Calculated properties

With r2SCAN, we obtain for YZrNbH$_3$ [P4/nmm, #129] a calculated density of 5.86 g/cm^3, a decomposition energy (negative if stable) of 52 meV atom⁻¹, an atomization energy per atom of 4.38 eV/atom and an electronic DOS g(E$_F$) of 0.45 per eV per atom.

Calculations on LiBeCl3 [C2/m] (gap: HSE06, wavelength: 589, thickness: 500) with an independent-particle absorption spectrum (r²SCAN+rVV10, shifted to HSE06's gap) yield a theoretical optical absorption edge minus bandgap of 0.19 eV, a polarization-dependent absorption edge shift of 0.38 eV, an absorption coefficient at 589 nm of 0.00 per μm, a maximum theoretical power conversion efficiency (PCE) of a solar absorber layer 500 nm thick of 0.0 %, a real refractive index (589 nm) of 1.72 and a birefringence at 589 nm of 0.025.

With PBE, we obtain for Na$_3$Ir$_4$Sb$_4$ [I-43m, #217] an atomic volume of 23.5 Å³ per atom.

With r2SCAN, we obtain for Y2Re2C3 [C2/m] a theoretical band gap of 0.00 eV.